Calculated properties

Q: What does DFT (PBE) give for ordered Cd0.25Zn0.75O (Cm) (+0.75% biaxial strain in the (001) plane)?
A: The cell length a is 10.97 Å, the b lattice parameter is 6.802 Å, the cell length c is 7.973 Å, the calculated density is 5.706 g/cm^3, the nearest-neighbor distance averaged over all atoms is 2.033 Å and the minimum first-shell coordination distance d_min of Zn is 1.987 Å.

Task: estimate the rev-vdW-DF2 result for ZnPbO2 (P4mm) (+1.6% uniaxial strain along [110]).
Answer: cell length a 4.037 Å, cell length c 4.020 Å, calculated density 7.720 g/cm^3, nearest-neighbor distance averaged over all atoms 2.129 Å, minimum first-shell coordination distance d_min of Pb 2.383 Å and longest Pb–neighbour distance in the first coordination sphere 2.383 Å

Task: estimate the DFT (PBEsol) result for W2MoSi6 (C222) (-1% biaxial strain in the (001) plane).
Answer: cell length a 4.528 Å, b lattice parameter 7.851 Å, cell length c 6.633 Å, calculated density 8.904 g/cm^3, nearest-neighbor distance averaged over all atoms 2.561 Å and minimum first-shell coordination distance d_min of W 2.575 Å

Q: What does DFT (PBE) give for WRuIr2O8 (Cmmm)?
A: The cell length a is 6.504 Å, the b lattice parameter is 6.642 Å, the cell length c is 6.188 Å, the calculated density is 9.907 g/cm^3, the nearest-neighbor distance averaged over all atoms is 1.964 Å and the minimum first-shell coordination distance d_min of Ir is 2.007 Å.

Task: estimate the DFT-LDA result for low quartz (silicon(IV) oxide).
Answer: cell length a 4.877 Å, cell length c 5.382 Å, calculated density 2.700 g/cm^3 and nearest-neighbor distance averaged over all atoms 1.613 Å
Measurements on it find a = 4.9, c = 5.397 Å (α-quartz, single crystal) and a density of 2.65 g/cm³ (β-quartz (low-temperature, trigonal), 298 K).

Task: estimate the DFT (PBE) result for tetragonal Mo5Si3 (I4/mcm) (+1% biaxial strain in the (001) plane).
Answer: cell length a 9.784 Å, cell length c 4.880 Å, calculated density 8.018 g/cm^3, nearest-neighbor distance averaged over all atoms 2.531 Å, minimum first-shell coordination distance d_min of Mo 2.440 Å and longest Mo–neighbour distance in the first coordination sphere 3.288 Å
When unstrained Mo5Si3 (D8m, I4/mcm) is measured, the density is 8.2 g/cm³. When unstrained Mo5Si3 (W5Si3 type, I4/mcm) is measured, a = 9.648, c = 4.913 Å.

Task: estimate the DFT (PBEsol) result for ordered Mg0.5Zn0.5Te (R3m) (at 0.5 GPa).
Answer: cell length a 4.387 Å, cell length c 21.74 Å, calculated density 4.742 g/cm^3, nearest-neighbor distance averaged over all atoms 2.661 Å, minimum first-shell coordination distance d_min of Mg 2.732 Å and longest Mg–neighbour distance in the first coordination sphere 2.778 Å

Task: estimate the DFT (PBE) result for ordered Ga0.4Al0.6As (R3m) (-4.5% biaxial strain in the (10-10) plane).
Answer: cell length a 4.106 Å, cell length c 47.44 Å, calculated density 4.454 g/cm^3, nearest-neighbor distance averaged over all atoms 2.415 Å, minimum first-shell coordination distance d_min of Al 2.410 Å and longest Al–neighbour distance in the first coordination sphere 2.468 Å

Task: estimate the PBE+U result for Rb2K2V2O5 (P21/c).
Answer: cell length a 6.725 Å, b lattice parameter 6.140 Å, cell length c 10.38 Å and lattice angle β of the conventional cell 104.6 degrees

Task: estimate the PBE+D3(BJ) result for Hf2ZrSe6 (P-3m1).
Answer: cell length a 3.723 Å, cell length c 18.19 Å, calculated density 7.010 g/cm^3, nearest-neighbor distance averaged over all atoms 2.673 Å, minimum first-shell coordination distance d_min of Hf 2.668 Å and longest Hf–neighbour distance in the first coordination sphere 2.668 Å

Task: estimate the DFT (PBE) result for Nb4Mo6Mn5 (P42/mnm).
Answer: cell length a 9.499 Å and cell length c 4.947 Å

Q: What does DFT (PBE) give for Ni4Au2Ge7 (C2/m)?
A: The cell length a is 13.59 Å, the b lattice parameter is 3.930 Å, the cell length c is 8.428 Å and the lattice angle β of the conventional cell is 111.2 degrees.